DFT results

* aluminum niobate (Cmc2$_{1}$): r²SCAN+rVV10 effective mass of electrons 2.31 m_e
* ordered KBr$_{0.25}$Cl$_{0.75}$ (Im$\bar{3}$m): r²SCAN+D4 effective mass of electrons 0.39 m_e
* Ga$_{2}$Al$_{3}$InP$_{4}$As$_{2}$ (Cm): DFT-PBEsol (remark: doubtful) effective mass of electrons 0.34 m_e
* ordered SnPtSe$_{3.5}$S$_{0.5}$, sheet: DFT (LDA) effective mass of electrons 0.69 m_e
* SrY2B2O7 (R32): DFT-PBE effective mass of electrons 0.59 m_e
* Sn$_{3}$S$_{5}$Se (R3): PBE+D3(BJ) effective mass of electrons 0.37 m_e
* In$_{6}$P$_{2}$As$_{3}$Sb (Cm): DFT (r2SCAN) (remark: doubtful: the gap is so narrow that the bands may be inverted) effective mass of electrons 0.03 m_e
* 2H-tin disulfide (P$\bar{3}$m1): DFT (LDA) effective mass of electrons 0.36 m_e
* CsRbZrCl6 (F-43m): DFT (LDA) (remark: doubtful) effective mass of electrons 1.99 m_e
* Ba$_{5}$Ta$_{2}$Nb$_{2}$O$_{15}$ (P$\bar{3}$m1): vdW-DF effective mass of electrons 0.88 m_e
* CaSnO3 (R-3): DFT-PBEsol effective mass of electrons 0.37 m_e
* ordered Ba$_{0.5}$Ca$_{0.5}$WO$_{4}$ (I$\bar{4}$): DFT (r2SCAN) (remark: doubtful) effective mass of electrons 2.12 m_e
* ordered Ba$_{0.5}$Sr$_{0.5}$ZnOS (Amm2): optB88-vdW effective mass of electrons 0.24 m_e
* ordered GaAl$_{0.5}$In$_{0.5}$O$_{3}$ (R3): DFT (r2SCAN) effective mass of electrons 0.27 m_e
* ordered AlP$_{0.2}$As$_{0.8}$ (I$\bar{4}$m2): DFT-PBEsol (remark: doubtful) effective mass of electrons 0.32 m_e
* SnSi5N8 (Pm): DFT-PBEsol effective mass of electrons 0.51 m_e
* ordered SrHf$_{0.5}$Ti$_{0.5}$O$_{3}$ (I4/m): DFT (LDA) (remark: doubtful) effective mass of electrons 0.78 m_e
* H$_{2}$YGaO$_{4}$ (Pm): DFT (LDA) effective mass of electrons 0.41 m_e
* ordered InSe$_{0.75}$S$_{0.25}$ (Pm): optB86b-vdW effective mass of electrons 0.18 m_e
* AlIn2GaN4 (Cm): DFT (LDA) effective mass of electrons 0.13 m_e
* WMo$_{2}$S$_{3}$Se$_{3}$ (Cm), sheet, layer number N = 1: DFT-PBE effective mass of electrons 0.46 m_e
* ordered Sc$_{0.6}$Al$_{0.2}$In$_{0.2}$N (Cm): DFT (r2SCAN) effective mass of electrons 0.51 m_e
* Li2TaNbO6 (R-3): DFT (r2SCAN) effective mass of electrons 0.65 m_e
* B$_{2}$Al$_{2}$AsPSb$_{2}$ (R3m): PW91 effective mass of electrons 0.33 m_e
* ordered Mg$_{0.25}$Cd$_{0.25}$Zn$_{0.5}$O (I$\bar{4}$2m): DFT-PBEsol effective mass of electrons 0.16 m_e
* TiPBr (P3m1): r²SCAN+D3(BJ) (remark: doubtful) effective mass of electrons 1.12 m_e
* ZnCd3Se4 (I-42m), sheet, 1 layer: PBE+D3(BJ) effective mass of electrons 0.34 m_e
* ordered W$_{0.5}$Mo$_{0.5}$Te$_{2}$ (Cm): PBE+D3(BJ) (remark: doubtful) effective mass of electrons 0.46 m_e
* MgCd$_{2}$Zn$_{3}$O$_{6}$ (Cm): r²SCAN+D3(BJ)-ATM effective mass of electrons 0.18 m_e
* ordered Sc$_{0.5}$In$_{0.5}$N (Pmmn): DFT (LDA) effective mass of electrons 0.67 m_e
* AlVC$_{2}$ (P6$_{3}$mc): DFT (LDA) effective mass of electrons 0.65 m_e
* orthorhombic GeS (Pnma), sheet, 2 layers: rev-vdW-DF2 effective mass of electrons 1.28 m_e